Computed values

DFT (r2SCAN) run on ordered BeGe₀.₅Si₀.₅P₂ [I4̄] finished: mean atomic volume = 17.1 Å³/atom
DFT (r2SCAN) run on Ba₃Zr₈N₁₂ [P3̄m1] finished: mean atomic volume = 15.0 Å³/atom
DFT (r2SCAN) run on BiAs3O9 [P-3m1] finished: volumetric mass density = 6.07 g/cm3, energy above the lowest-energy combination of other phases = 11 meV/atom, cohesive energy of the solid = 4.10 eV per atom
DFT (r2SCAN) run on Zr₂TaCN₂ [I4/mmm] finished: net magnetic moment μ = 0.00 Bohr magnetons per atom
DFT (r2SCAN) run on HfTi₅Cr₆C₉ [Cm] finished: mean atomic volume = 10.8 Å³/atom
DFT (r2SCAN) run on Ca₃N₂ [P3̄m1] finished: G = 28 GPa, elastic modulus = 73 GPa
DFT (r2SCAN) run on Gd8RhTa7O32 [P1] finished: mean atomic volume = 12.8 Å³/atom
HSE06 with spin-orbit coupling where it matters, at 300 K run on SrC₂-II [C2/c] finished: HSE06 electron DOS mass = 0.58 m_e
the study of a defect (r2SCAN, against HSE06's band edges, with one trapped carrier's self-interaction removed) run on Ba₃PtZrSe₂S₄ [Cc], sodium at the barium position finished: mid-gap defect formation energy in the most favourable chemical-potential limit = 0.23 eV
r2SCAN+rVV10 run on LaDyO₃ [Pnma] (remark: 4f moments left out) finished: net magnetic moment μ = 0.00 Bohr magnetons per atom
DFT (r2SCAN) run on Zn5I2O12 [R-3] finished: mean atomic volume = 11.1 Å³/atom
DFT (r2SCAN) run on Pb₂Sc₅Hf₂N₆(0001) [P6₃/mmc] finished: E_surf = 0.08 J/m2
DFT (r2SCAN) run on Ca2UN3 [C2/m] finished: mean atomic volume = 15.0 Å³/atom
r2SCAN+rVV10 run on Gd₂IrTe [P2₁/m] (remark: the magnetic order is undecided) finished: highest magnetic moment on any atom = 7.09 μB, saturation magnetisation μ_0M_s = 0.00 T, modulus of the electron spin polarization P(EF) = 0.00 %, min(E_non-FM) − EFM = -2 meV per magnetic atom
a learned potential, on slabs that it relaxed and DFT didn't run on Cs₃Ga₁₃As₁₀ [P4₂/mmc] finished: mean surface energy γ of the equilibrium morphology (slabs relaxed by ML force field, not by DFT) = 0.65 J/m2, relative area of the predominant {hkl} family on the equilibrium crystal shape (ECS), from MLIP-optimized slabs without DFT reoptimization = 26 %, equilibrium morphology flatness from MLFF-optimised slabs without DFT re-optimisation = 1, elongation of the equilibrium crystal shape from slabs relaxed with a machine-learned potential rather than DFT = 1.02, sphericity Ψ of the Wulff construction from slabs optimized with a machine-learned interatomic potential and not with DFT = 0.96
RPBE run on La₂CuPd₅S₈(001) [Pmmm] (remark: relaxed again to a volume 8% larger than its try's) finished: CO adsorption energy (RPBE) = -1.05 eV